First-principles data

Ni2Cu5(100) surface (C2/m, monoclinic), 11.9 Å slab by AM05 -> WF 4.37 eV
MoSSe, point defect As_S in a sheet, As doping level: 8.33% by DFT (PBEsol) (remark: doubtful) -> WF 5.25 eV
CaBe2Ge2(100) surface (P4/nmm, tetragonal), 3.9 Å slab by WC -> WF 3.78 eV
TiAl(11-20) surface (P-6m2, hexagonal), 7.1 Å slab by DFT (PBEsol) -> WF 3.46 eV
HfPtSi2(010) surface (Pmn21, orthorhombic), 5.7 Å slab by r2SCAN meta-GGA -> WF 4.53 eV
HfRu, (110) film, t ≈ 11 Å, outermost Hf atoms replaced with Be by r2SCAN meta-GGA -> WF 4.35 eV
LiZn, (111) film, t ≈ 11 Å, outermost Li atoms replaced with Au by DFT-LDA -> WF 4.71 eV
MoAs2(100) surface (C2/m, monoclinic), 7.9 Å slab by DFT-LDA -> WF 4.77 eV
NiSi, (001) film, about 11 Å thick, with Co for the outermost Ni by optB88-vdW -> WF 4.77 eV
TiGeSi(110) surface (F222, orthorhombic), 8.4 Å slab by optB86b-vdW -> WF 4.19 eV
Pt2InAs(100) surface (Pmn21, orthorhombic), 3.7 Å slab by DFT (PBE) -> WF 4.28 eV
PdCu3As2 (P-4m2), (001) surface, 11.8 Å film by DFT-LDA -> WF 4.94 eV
In (Im-3m), (001) surface, 17.2 Å film by DFT (PBEsol) -> WF 3.56 eV; vs measured: In (tetragonal, I4/mmm): work function = 4.12 eV
VSnSe2S2, sheet by DFT (PBE) -> WF 5.55 eV
TaMoS4 (C2/m, monoclinic), sheet, 1-layer slab by r2SCAN+D3(BJ) -> WF 6.09 eV
GeSSe (P2/m, monoclinic), sheet, 2-layer stack by PBE+D3(BJ) -> WF 5.67 eV